| compound | case | theory | valence band maximum below the vacuum level [eV] | measured |
|---|---|---|---|---|
| hexagonal MoTe$_{2}$ | atomically thin sheet, 2L | optB88-vdW | 5.05 | MoTe2 (P63/mmc): ionisation energy = 4.9 eV ((0001) face, photoemission) |